Simulation summary

compound	space group	functional	formation energy [eV per atom]
Pu5Nb2O12	C2/m	r2SCAN	-3.32
Fe<sub>3</sub>MoN<sub>4</sub>	Pm-3m	r2SCAN	-0.08
CuAuTe4	P2/c	r2SCAN	-0.08
InIBr	C2/c	r²SCAN+rVV10	-0.72